First-principles data

At the r2SCAN on r2SCAN+rVV10 geometries level, a C atom (bonded to O and 2 C) of intact adsorbed hexafluoroacetylacetone (enol) on hydroxylated m-HfO2(001) at a bridging OH coverage of 7.6 nm⁻² (θ = 0.95 nm⁻²) (remark: at best metastable, as a reacted form is lower) shows a Bader charge on C in the ground state of 0.63 e, a q_Bader(C) with the core hole (hole charge included) of -0.47 e and a Bader electrons gained by the adsorbate upon core-hole creation (overestimates the charge transfer) of 0.22.